BiB4N4 in R-3m; vdW-DF3-opt2; V/N: 14.1 Å³/atom
Fe₂TiSb in No. 225, (1 1 0) surface; r²SCAN; workfunction: 4.30 eV